diamond cubic Si (Fd-3m), Te on Si's site next to interstitial O, charge +1, Cs symmetry | r²SCAN | mean distance from O to 2 Si neighbours (for the defect's O, 64-site cell, one k-point) 1.615 Å | net spin moment 1 μB